- ordered Sr₀.₅Ca₀.₅Zr₀.₅Ti₀.₅O₃ in P4̄2₁m, no. 113: MACE-MPA-0 (machine-learned potential) volume 12.9 Å³/atom